| formula | symmetry | case | method | remark | result |
|---|---|---|---|---|---|
| P63mc ZnO containing 2.6×10²¹ cm⁻³ of P_Zn substitutional defects (6.25% of Zn sites) | - | dopants neutral and periodically arranged, cell fixed at undoped r2SCAN, Wyckoff site symmetry m, no SOC | HSE06 on r2SCAN geometries | this method missed its lab check | Burstein–Moss shift of the undoped host at the same electron concentration in the rigid-band approximation 1.999 eV; optical effective mass for the same electron doping modeled by a rigid Fermi-level shift in the undoped host 0.550 m0; unscreened plasma frequency ħω_p (rigid-band model of the undoped host, same electron density) 2.57 eV |
| bixbyite In2O3 | - | F_i defect, charge -1, C3 symmetry, local vibrational mode: the highest of 2, mostly of atoms other than the defect's F, 2-fold degenerate | RPBE at r2SCAN's lattice | its lab check passed, but had no case like this; may lie within the host's longitudinal optical band | harmonic mode frequency ω (80-site supercell, Brillouin zone sampled at one point) 667 cm^-1 |
| β-Ga2O3 | C2/m | In on Ga's site next to Zn on Ga's site, charge 0, spin 1/2, on the Ga site with 4 O at a mean 1.84 Å and the Ga site with 6 O at a mean 2.00 Å, about Cs symmetry, nucleus: O with 3 Ga at 1.84 to 1.92 Å, 2.78 Å from the atom with the most spin, mean of 2 alike | r2SCAN on HSE06 geometries | in a test radical the isotropic part was over 25% off the all-electron value | ¹⁷O Fermi contact term -2.17 MHz; anisotropic ¹⁷O hyperfine coupling constant b (A∥ = a + 2b) -4.44 MHz |
| non-crystalline Nb2O5 | - | reaction Nb-O + CH3OH → Nb-OCH3 + H-O of one molecule with one Nb-O bond, min. found across such bonds | r2SCAN+rVV10 | this method missed its lab check on reaction energies; a learned potential made the glass; the search is unsure in glasses with a metal; the attacked bond doesn't fully break | product-state energy with the free molecule plus empty glass as the zero of energy (negative = more stable) -0.85 eV |
| amorphous In-Ga-Zn oxide (In:Ga:Zn = 1:1:4) | - | Zn atom (neighbours O at 1.87, 1.88 and 1.96 Å; nearest metal Zn at 2.86 Å; 2.35 Å from the defect) at an O vacancy (charge +2; the missing O was bonded to 1 Ga and 2 Zn; nearest metals Zn at 2.1 Å, Zn at 2.3 Å, Ga at 2.9 Å, Zn at 3.1 Å and Zn at 3.2 Å) | r2SCAN ΔSCF | not checked against measurements; a learned potential made the glass; without the cell's charged background, about 0.2 eV higher per unit of positive charge | Zn 2p binding energy relative to the average for zinc in the defect-free film 0.68 eV |
| amorphous gallium zinc oxide with an atomic Ga:Zn ratio of 1:1 | - | Ga atom (bonded to 4 O; 2.22 Å from the defect) at an O vacancy (charge +2; the missing O was bonded to 2 Ga and 1 Zn; nearest metals Zn at 2.0 Å, Ga at 2.2 Å, Ga at 2.9 Å, Zn at 3.3 Å and Ga at 3.5 Å) | HSE06 on r2SCAN geometries | such values missed their lab check; a learned potential made the glass | quadrupole interaction constant C_Q of the ⁷¹Ga nucleus 27.0 MHz |
| loss of N(CH3)2 from adsorbed Al(N(CH3)2)Br, giving AlBr* + N(CH3)2* on Al-terminated D023-ZrAl3(110) | - | - | rev-vdW-DF2 | this method puts whole depositions too far uphill | reaction energy relative to isolated adsorbed species, without coadsorbate interactions 0.17 eV |
| bilayer of GaSe-type Ga2SSe (S-Ga-Ga-Se from the bottom) on H-MoTe2 sliding from AbA BaaB to AbA CbbC stacking | - | stacking listed bottom to top, anions in uppercase, layers strained to a common in-plane lattice constant | rev-vdW-DF2 | not checked against measurements; sensitive to the choice of valence shells | interlayer binding energy (in AbA BaaB stacking) 18.33 meV/Å²; sliding barrier (out of AbA BaaB stacking) 19.46 meV per unit cell; sliding barrier per area (out of AbA BaaB stacking) 1.732 meV/Å²; sliding barrier (out of AbA CbbC stacking) 10.48 meV per unit cell; peak interlayer shear stress (out of AbA BaaB stacking) 372 MPa |
| osmium-doped 2H-WS2 (P63/mmc) at a doping level of 7.7×10²⁰ atoms/cm³ (4.17% W-site substitution) | - | bulk, neutral dopants in a periodic supercell, pristine r2SCAN+rVV10 lattice constants, C2v site symmetry, SOC neglected | LAK on r2SCAN+rVV10 geometries | not checked against measurements | doping-induced conduction band edge shift (aligned at the host cores) -0.074 eV; fraction of spectral weight preserved at the conduction band edge 82 %; Os share of the CB edge 5.4 % |
| gas-phase ion-pair formation e⁻ + CoCp(CO)(NMe3) → CoCp(CO)⁻ + NMe3⁺ + e⁻ | - | - | r2SCAN-D4//ωB97X-D3(BJ) | not checked against measurements; a ground state's spin is unsure | thermodynamic threshold energy at 0 K 7.04 eV |
| Sc- and W-codoped o-ZrO2 (Pca2₁), Sc at 6.25% and W at 3.12% of the cation sublattice | - | all stresses relaxed to zero, one SQS model Zr29Sc2WO64, homogeneous (not domain-wall) switching with polar and spacer layers swapped | LDA | not checked against measurements | energy of the switched state relative to the initial state, with the dopant sites unchanged 0.8 meV per formula unit; Ps along c (ΔP/2) 56.2 μC/cm² |
| inward diffusion of S at the Al-terminated γ-TiAl(110) surface | - | indices of the four-atom cell, 1.5 S atoms/nm², from its most stable site on the surface to that up to 2.15 Å deep | RPBE on rescaled rev-vdW-DF2 geometries | not checked against measurements; the saddle leads to a state with a displaced host atom | overall energy barrier without zero-point correction 3.05 eV |
| β-Si3N4(0001) with F and NH coverages of 6.0 and 6.0 nm⁻² | - | etch step (*N)2SiF2 + HCl(g) → (*N)SiClF2 + *NH (HCl breaking the Si-N back bond; once the site has reacted with 1 HF; the site also has a dative bond to *NH2), 1.50 nm² slab model | r2SCAN+rVV10 | other bonds change too | vibrational zero-point correction to the product energy with respect to the infinitely separated reactants 0.11 eV |
| amorphous HfO2 with 6.7 F atoms/nm² | - | F atom (bonded to Hf of the surface) of reacted XeF2 (split into Xe (with no bond to the surface) and 2 × F (on Hf)), surface coverage 0.84 nm⁻² | r2SCAN ΔSCF on r2SCAN+rVV10 geometries | not checked against measurements; one small patch, and a learned potential made the glass; the surface is metastable, as it has a lower form; other products may be lower | F 1s core-level shift (CLS) from the line of F bound to Xe in gas-phase XeF2 -2.04 eV; ΔBE_initial(F 1s) vs. F bonded to Xe in XeF2(g) -1.15 eV; screening contribution to the F 1s binding energy shift with respect to F bound to Xe in gaseous XeF2 -0.89 eV |
| Ga vacancy with added 3 H near the interface of pseudomorphic Al0.25Ga0.75N on GaN(0001) | - | 4.2 Å into the Al0.25Ga0.75N from interface 1, the Ga face, (0001), of GaN against Al0.25Ga0.75N | r²SCAN | one site in one model; not checked against measurements | Eb relative to 3 free H atoms (positive if bound), at fixed charge q = 0 13.84 eV; energy released on binding 3 free H atoms, EF at mid-gap of GaN 13.60 eV; binding energy vs. 3 free H atoms (bound if > 0), Fermi energy at the conduction-band minimum of GaN 10.69 eV |
| *MoF5 → *MoF4 + *F on Mo(110) predosed with fluorine to 10.7 atoms nm⁻² | - | lateral cell area: 1.12 nm² | harmonic transition-state theory on RPBE//rev-vdW-DF2 | the layer rearranges into a higher form than its reference, and a lower one may exist; an adsorbed state may be short-lived; it may split as it lands; the layer has a lower arrangement that the search missed; may be too fast, as any rise to the separated fragments isn't counted | log10(k1/s⁻¹), forward step, T = 200 °C 10.0; log10(k1/s⁻¹), forward step, T = 300 °C 10.4; log10(k1/s⁻¹), forward step, T = 400 °C 10.7 |
| amorphous 2:1:3 indium-gallium-zinc oxide | - | O atom (bonded to 3 In and 1 Zn; 2.91 Å from the defect) at an O vacancy holding one H (charge +1; as H on metal; the missing O was bonded to 2 In and 2 Zn; nearest metals Zn at 1.8 Å, In at 2.0 Å, In at 2.5 Å, Zn at 2.7 Å and In at 3.5 Å) | r²SCAN | such values missed their lab check; a learned potential made the glass; the sign means little, as η is near 1 | ¹⁷O quadrupole coupling constant (C_Q) -2.73 MHz; quadrupolar asymmetry 0.90 |
| single Co dopant replacing a host atom 2.1 Å under the Cu(111) surface | - | - | rev-vdW-DF2 | a lower magnetic state may have been missed | vertical offset of Co above the highest atoms of the clean substrate -2.05 Å; Co off-centering distance 0.01 Å; shortest Co–Cu distance 2.50 Å; net charge on cobalt (Bader partitioning) 0.00 e; greatest distance moved by a host atom 0.02 Å |
| elementary step TaBr5* → TaBr4* + Br* on Al3Ta(110) (Al termination) with C2H5 pre-adsorbed at 5.0 per nm² | - | lateral cell area: 1.4 nm² | harmonic transition-state theory on r2SCAN+rVV10//rev-vdW-DF2 | the same calculation in rev-vdW-DF2 missed its lab check on clean surfaces' barriers; the layer rearranges into a higher form than its reference, and a lower one may exist; may be too fast, as any rise to the separated fragments isn't counted | log10(k1/s⁻¹), forward step, T = 200 °C 6.5; log10(k1/s⁻¹), forward step, T = 300 °C 7.6; log10(k1/s⁻¹), forward step, T = 400 °C 8.4; log10 of the probability of reaction per impinging gas molecule at 300 °C, provided the layer does not block it -5.3 |
| unsupported (100) nanosheet comprising 6 cationic layers of orthorhombic Pca21-HfO2 | - | polar axis [001], bare (1×2) slab, 1 Ba on Hf sites and 1 oxygen vacancy per 51 Å², dopants in the topmost cation layer | r2SCAN on r2SCAN+rVV10 geometries | not checked against measurements; the doped film is only metastable | solution energy per barium atom from rock-salt BaO, releasing monoclinic HfO2 -1.260 eV per Ba; doping-induced change in the vacuum level difference (dopant-side surface minus opposite surface) -1.96 eV |
| AlN (wurtzite), Ca content 16.7% and Si content 16.7% of cation sites | - | 0% biaxially strained (0001) film, disorder represented by a single Al32Ca8Si8N48 SQS, concerted polarization flip through the flat-layered hexagonal structure | r²SCAN | not checked against measurements | barrier height for polarization switching 485.5 meV per formula unit; energy of the switched state relative to the initial state, with the dopant sites unchanged -7.9 meV per formula unit; Ps along c (ΔP/2) 127.1 μC/cm² |
| ordered In0.25Al0.75As | P-43m | Mo_In defect, alloy with an ordered atomic arrangement | HSE06 | - | q_max (stable charge states) 1 e; lowest thermodynamically stable charge state -1 e |
| bilayer of GaSe-type Ga2SSe (Se-Ga-Ga-S from the bottom) on PtSe2 in AbC AccA stacking | - | stacking listed bottom to top, anions in uppercase, layers strained to a common in-plane lattice constant | rev-vdW-DF2 with spin-orbit coupling | not checked against measurements | VBM energy at 0.25 of the way from Γ to K, with the vacuum level above the slab set to zero -5.596 eV; fraction of the VBM probability density in layer 1 from the bottom 73 %; fraction of the VBM probability density in layer 2 from the bottom 27 %; EC − E_vac (vacuum above, CBM at k = Γ + 0.48(M − Γ)) -4.533 eV; proportion of the conduction-band-edge state localised in layer 1 from the bottom 93 %; proportion of the conduction-band-edge state localised in layer 2 from the bottom 7 % |
| amorphous Si28B24N54C8H10 cell representing SiBCN with 8 at.% H | - | reaction B-N + HBr → B-Br + H-N of one molecule with one B-N bond, min. found across such bonds | rev-vdW-DF2 on r2SCAN+rVV10 geometries | the same calculation in r2SCAN+rVV10 missed its lab check on reaction energies; the glass is a bond-switching model; this glass's gap and easiest reactions may be those of defects; the attacked bond doesn't fully break | product-state energy with the free molecule plus empty glass as the zero of energy (negative = more stable) -1.86 eV |